DFT results

## amorphous In-Zn oxide (In:Zn = 5:1), O atom (bonded to 3 In and 1 Zn at 2.10 to 2.46 Å), defect-free, quenched sample 2
LAK on r²SCAN geometries results
remark: such values missed their lab check; a learned potential made the glass
quadrupole coupling C_Q of ¹⁷O: 2.22 MHz

## low-density amorphous InGaZnO$_{4}$ (4.75 g/cm³), O atom (bonded to 2 In and 1 Ga; 3.10 Å from the defect) at interstitial H (charge -1; as a hydroxyl; nearest metals Ga at 2.4 Å, In at 2.5 Å, Zn at 2.7 Å, In at 2.9 Å and In at 3.0 Å)
HSE06 on r²SCAN geometries results
remark: such values missed their lab check; a learned potential made the glass; metals trap two of the electrons, and in HSE06 such forms are almost never as stable as charge +1
quadrupole coupling C_Q of ¹⁷O: 3.88 MHz

## amorphous Ga2O3, O atom (bonded to 3 Ga; 3.14 Å from the defect) at interstitial H (charge +1; as a hydroxyl; nearest metals Ga at 2.4 Å, Ga at 2.5 Å, Ga at 2.6 Å, Ga at 2.7 Å and Ga at 3.2 Å)
r²SCAN results
remark: such values missed their lab check; a learned potential made the glass
quadrupole coupling C_Q of ¹⁷O: 6.15 MHz
field-gradient asymmetry η: 0.30

## amorphous indium gallium zinc oxide with an atomic ratio of In:Ga:Zn = 1:3:2, O atom (bonded to 2 In, 1 Ga and 1 Zn; 2.96 Å from the defect) at interstitial H (charge -1; as H on metal; nearest metals Zn at 1.7 Å, Zn at 1.7 Å, Zn at 2.4 Å, Zn at 3.1 Å and In at 3.1 Å)
LAK on r²SCAN geometries results
remark: such values missed their lab check; a learned potential made the glass; usually not the lowest form at this charge
quadrupole coupling C_Q of ¹⁷O: -1.99 MHz

## a-InGaO (In:Ga = 1:1), O atom (bonded to 2 In and 1 Ga; 2.90 Å from the defect) at an O vacancy holding one H (charge -1; as H on metal; the missing O was bonded to 2 In and 1 Ga; nearest metals In at 1.8 Å, In at 2.1 Å, Ga at 2.1 Å, In at 3.7 Å and Ga at 3.7 Å)
HSE06 on r²SCAN geometries results
remark: such values missed their lab check; a learned potential made the glass; metals trap two of the electrons, and in HSE06 such forms are almost never as stable as charge +1
quadrupole coupling C_Q of ¹⁷O: 5.69 MHz

## amorphous indium gallium zinc oxide with an atomic ratio of In:Ga:Zn = 5:1:6, O atom (bonded to 1 In, 1 Ga and 2 Zn; 3.58 Å from the defect) at an O vacancy holding one H (charge +1; as H on metal; the missing O was bonded to 2 In and 2 Zn; nearest metals Zn at 1.9 Å, In at 2.0 Å, In at 2.2 Å, Zn at 2.4 Å and Zn at 3.0 Å)
r²SCAN results
remark: such values missed their lab check; a learned potential made the glass
quadrupole coupling C_Q of ¹⁷O: -2.23 MHz
field-gradient asymmetry η: 0.39

## amorphous indium gallium zinc oxide with an atomic ratio of In:Ga:Zn = 3:1:1, O atom (bonded to 3 In and 1 Ga; 2.59 Å from the defect) at an O vacancy holding one H (charge -1; as H on metal; the missing O was bonded to 3 In and 1 Ga; nearest metals Ga at 1.4 Å, In at 2.0 Å, In at 2.5 Å, In at 3.6 Å and Ga at 3.9 Å)
r²SCAN results
remark: such values missed their lab check; a learned potential made the glass; metals trap two of the electrons, and in HSE06 such forms are almost never as stable as charge +1
quadrupole coupling C_Q of ¹⁷O: 2.80 MHz
field-gradient asymmetry η: 0.37

## amorphous In-Ga oxide (In:Ga = 2:1), O atom (bonded to 2 In and 2 Ga; 2.65 Å from the defect) at an O vacancy (charge +2; the missing O was bonded to 2 In and 1 Ga; nearest metals Ga at 1.8 Å, In at 2.5 Å, In at 2.6 Å, In at 2.9 Å and In at 3.4 Å)
r²SCAN results
remark: such values missed their lab check; a learned potential made the glass; includes a lasting rearrangement of the glass
quadrupole coupling C_Q of ¹⁷O: 4.02 MHz
field-gradient asymmetry η: 0.40

## a-GaZnO (Ga:Zn = 2:1), O atom (bonded to 2 Ga and 1 Zn; 2.74 Å from the defect) at interstitial H (charge -1; as H on metal; nearest metals Ga at 1.6 Å, Ga at 2.1 Å, Ga at 2.9 Å, Zn at 3.1 Å and Zn at 3.2 Å)
HSE06 on r²SCAN geometries results
remark: such values missed their lab check; a learned potential made the glass; usually not the lowest form at this charge; includes a lasting rearrangement of the glass; the sign means little, as η is near 1
quadrupole coupling C_Q of ¹⁷O: -5.40 MHz

## amorphous In-Ga-Zn oxide (In:Ga:Zn = 1:1:2), O atom (bonded to 1 In, 1 Ga and 2 Zn; to 1 In and 3 Zn without the defect; 2.66 Å from the defect) at interstitial H (charge -1; as H on metal; nearest metals Zn at 1.7 Å, Zn at 1.7 Å, Ga at 2.5 Å, Zn at 3.0 Å and Ga at 3.2 Å)
HSE06 on r²SCAN geometries results
remark: such values missed their lab check; a learned potential made the glass; usually not the lowest form at this charge
quadrupole coupling C_Q of ¹⁷O: -3.11 MHz

## amorphous Ga-Zn oxide (Ga:Zn = 1:1), O atom (bonded to 2 Ga and 1 Zn at 1.84 to 1.98 Å), defect-free, quenched sample 1
LAK on r²SCAN geometries results
remark: such values missed their lab check; a learned potential made the glass
quadrupole coupling C_Q of ¹⁷O: 5.36 MHz

## amorphous indium gallium zinc oxide with an atomic ratio of In:Ga:Zn = 1:2:1, O atom (bonded to 2 Ga and 1 Zn; 3.28 Å from the defect) at interstitial H (charge +1; as a hydroxyl; nearest metals Ga at 2.5 Å, Ga at 2.5 Å, In at 2.6 Å, Ga at 2.9 Å and Ga at 3.3 Å)
r²SCAN results
remark: such values missed their lab check; a learned potential made the glass
quadrupole coupling C_Q of ¹⁷O: 4.56 MHz
field-gradient asymmetry η: 0.36

## glassy In$_{2}$O$_{3}$, O atom (bonded to 4 In; 2.90 Å from the defect) at an O vacancy holding one H (charge +1; as H on metal; the missing O was bonded to 3 In; nearest metals In at 2.2 Å, In at 2.2 Å, In at 2.3 Å, In at 3.8 Å and In at 3.8 Å)
LAK on r²SCAN geometries results
remark: such values missed their lab check; a learned potential made the glass
quadrupole coupling C_Q of ¹⁷O: -1.94 MHz

## amorphous indium gallium zinc oxide with an atomic ratio of In:Ga:Zn = 2:1:1, O atom (bonded to 3 In and 1 Ga at 1.89 to 2.45 Å), defect-free, quenched sample 6
r²SCAN results
remark: such values missed their lab check; a learned potential made the glass
quadrupole coupling C_Q of ¹⁷O: 2.67 MHz
field-gradient asymmetry η: 0.68

## amorphous In-Ga-Zn oxide (In:Ga:Zn = 2:1:2), O atom (bonded to 1 Ga and 3 Zn; 2.70 Å from the defect) at an O vacancy (charge 0; the missing O was bonded to 1 In and 2 Ga; nearest metals Ga at 1.6 Å, Ga at 1.6 Å, In at 2.7 Å, Ga at 3.2 Å and Zn at 3.3 Å)
r²SCAN results
remark: such values missed their lab check; a learned potential made the glass; the sign means little, as η is near 1
quadrupole coupling C_Q of ¹⁷O: -1.73 MHz
field-gradient asymmetry η: 0.96

## amorphous indium gallium zinc oxide with an atomic ratio of In:Ga:Zn = 10:1:1, O atom (bonded to 2 In and 1 Zn; 3.04 Å from the defect) at interstitial H (charge -1; as H on metal; nearest metals In at 1.7 Å, In at 2.2 Å, Zn at 2.3 Å, Zn at 3.4 Å and In at 3.5 Å)
r²SCAN results
remark: such values missed their lab check; a learned potential made the glass; usually not the lowest form at this charge; includes a lasting rearrangement of the glass
quadrupole coupling C_Q of ¹⁷O: 4.77 MHz
field-gradient asymmetry η: 0.58

## amorphous In-Ga-Zn oxide (In:Ga:Zn = 2:3:1), O atom (bonded to 3 Ga at 1.84 to 1.89 Å), defect-free, quenched sample 1
r²SCAN results
remark: such values missed their lab check; a learned potential made the glass
quadrupole coupling C_Q of ¹⁷O: 5.43 MHz
field-gradient asymmetry η: 0.15

## amorphous In-Zn oxide (In:Zn = 1:5), O atom (bonded to 4 Zn; 3.00 Å from the defect) (the higher in coupling of 2 such) at interstitial H (charge -1; as a hydroxyl; nearest metals Zn at 2.3 Å, Zn at 2.3 Å, In at 2.5 Å, Zn at 2.6 Å and Zn at 2.6 Å)
r²SCAN results
remark: such values missed their lab check; a learned potential made the glass; it may ionize in a larger cell; metals trap two of the electrons, and in HSE06 such forms are almost never as stable as charge +1; includes a lasting rearrangement of the glass
quadrupole coupling C_Q of ¹⁷O: 2.69 MHz
field-gradient asymmetry η: 0.56

## amorphous indium gallium zinc oxide with an atomic ratio of In:Ga:Zn = 2:2:1, O atom (bonded to 3 In; 2.89 Å from the defect) at interstitial H (charge +1; as a hydroxyl; nearest metals Ga at 2.4 Å, In at 2.5 Å, Zn at 2.8 Å, Ga at 2.9 Å and In at 3.4 Å)
HSE06 on r²SCAN geometries results
remark: such values missed their lab check; a learned potential made the glass
quadrupole coupling C_Q of ¹⁷O: 4.63 MHz

## amorphous indium gallium zinc oxide with an atomic ratio of In:Ga:Zn = 3:1:2, O atom (bonded to 2 In and 2 Zn; 2.89 Å from the defect) at interstitial H (charge -1; as H on metal; nearest metals Zn at 1.6 Å, In at 2.1 Å, Zn at 2.6 Å, Zn at 2.7 Å and Zn at 3.1 Å)
LAK on r²SCAN geometries results
remark: such values missed their lab check; a learned potential made the glass; usually not the lowest form at this charge; the sign means little, as η is near 1
quadrupole coupling C_Q of ¹⁷O: 3.65 MHz

## amorphous indium gallium zinc oxide with an atomic ratio of In:Ga:Zn = 4:2:3, O atom (bonded to 2 In and 2 Zn; 3.63 Å from the defect) at interstitial H (charge -1; as a hydroxyl; nearest metals Zn at 2.3 Å, Zn at 2.3 Å, Zn at 2.5 Å, In at 2.7 Å and In at 3.1 Å)
HSE06 on r²SCAN geometries results
remark: such values missed their lab check; a learned potential made the glass; it may ionize in a larger cell; metals trap two of the electrons, and in HSE06 such forms are almost never as stable as charge +1
quadrupole coupling C_Q of ¹⁷O: -2.75 MHz

## a-InGaO (In:Ga = 3:1), O atom (bonded to 3 In; to 3 In and 1 Ga without the defect; 2.68 Å from the defect) at an O vacancy (charge +2; the missing O was bonded to 4 In; nearest metals In at 2.4 Å, In at 2.5 Å, In at 2.6 Å, In at 3.1 Å and In at 3.2 Å)
HSE06 on r²SCAN geometries results
remark: such values missed their lab check; a learned potential made the glass; includes a lasting rearrangement of the glass
quadrupole coupling C_Q of ¹⁷O: 3.60 MHz

## a-InZnO (In:Zn = 2:1), O atom (bonded to 2 In and 1 Zn; 2.47 Å from the defect) at interstitial H (charge -1; as H on metal; nearest metals Zn at 1.7 Å, In at 1.8 Å, Zn at 3.0 Å, In at 3.2 Å and In at 3.3 Å)
r²SCAN results
remark: such values missed their lab check; a learned potential made the glass; usually not the lowest form at this charge
quadrupole coupling C_Q of ¹⁷O: 3.39 MHz
field-gradient asymmetry η: 0.20

## a-InZnO (In:Zn = 1:3), O atom (bonded to 1 In and 3 Zn; to 1 In and 4 Zn without the defect; 2.61 Å from the defect) at an O vacancy (charge +2; the missing O was bonded to 1 In and 4 Zn; nearest metals Zn at 2.0 Å, Zn at 2.0 Å, In at 2.3 Å, Zn at 2.8 Å and Zn at 2.9 Å)
LAK on r²SCAN geometries results
remark: such values missed their lab check; a learned potential made the glass
quadrupole coupling C_Q of ¹⁷O: -2.04 MHz

## amorphous indium gallium zinc oxide with an atomic ratio of In:Ga:Zn = 3:2:1, O atom (bonded to 3 In and 1 Zn; 3.87 Å from the defect) at an O vacancy (charge 0; the missing O was bonded to 3 In and 1 Ga; nearest metals In at 1.4 Å, Ga at 2.1 Å, In at 2.3 Å, In at 2.6 Å and Zn at 3.3 Å)
r²SCAN results
remark: such values missed their lab check; a learned potential made the glass; it may ionize in a larger cell
quadrupole coupling C_Q of ¹⁷O: 3.86 MHz
field-gradient asymmetry η: 0.20

## amorphous indium gallium zinc oxide with an atomic ratio of In:Ga:Zn = 1:3:6, O atom (bonded to 1 In and 3 Zn; 3.98 Å from the defect) at interstitial H (charge -1; as a hydroxyl; nearest metals Zn at 2.4 Å, Ga at 2.4 Å, Zn at 2.6 Å, Ga at 2.9 Å and Zn at 3.2 Å)
HSE06 on r²SCAN geometries results
remark: such values missed their lab check; a learned potential made the glass; it may ionize in a larger cell; metals trap two of the electrons, and in HSE06 such forms are almost never as stable as charge +1
quadrupole coupling C_Q of ¹⁷O: -2.05 MHz

## a-InZnO (In:Zn = 1:2), O atom (bonded to 2 In and 2 Zn; 3.47 Å from the defect) at interstitial H (charge -1; as H on metal; nearest metals In at 1.9 Å, In at 1.9 Å, In at 3.1 Å, Zn at 3.1 Å and Zn at 3.2 Å)
HSE06 on r²SCAN geometries results
remark: such values missed their lab check; a learned potential made the glass; usually not the lowest form at this charge
quadrupole coupling C_Q of ¹⁷O: -1.25 MHz